First-principles data

Crystal  System  Method  Remark  Ground-state Bader charge of F [e]
F-terminated amorphous HfO₂ (6.7 F nm⁻²)  F atom (bonded to Xe) of intact adsorbed XeF2, areal coverage of 0.84 per square nanometer  r2SCAN on r2SCAN+rVV10 geometries  one small patch, and a learned potential made the glass; the surface is metastable, as it has a lower form; at best metastable, as a reacted form is lower  -0.55